DFT results

| crystal | symmetry | functional | energy of formation [eV per atom] |
|---|---|---|---|
| KAg11V12F72 | C2/m | r2SCAN meta-GGA | -2.59 |
| Fe3 Mn1 Ni6 | P2₁/m | r2SCAN meta-GGA | -0.13 |
| stannite Ag₂CdGeSe₄ | - | r2SCAN+rVV10 | -0.34 |
| Pd9 Sn2 Ta1 | P4/mmm | r2SCAN meta-GGA | -0.50 |